Computed values

[r²SCAN with HSE06 band edges] crystalline MgMo/a-ZrO2 (remark: a learned potential made the glass; doubtful): hole injection barrier = 4.238 eV